Computed values

According to DFT-r2SCAN, tetragonal Pt8Al (I4/mmm) has a G-modulus of 77 GPa and a Young's modulus of 210 GPa.
According to r²SCAN+rVV10, Rb2ZnBeFeTe4 (C2/c) has a net magnetization of 0.0 μB/atom.